Computed values

tetragonal LaIr$_{2}$In$_{2}$ [P4/nmm] / DFT (r2SCAN) / formation energy: -0.49 eV per atom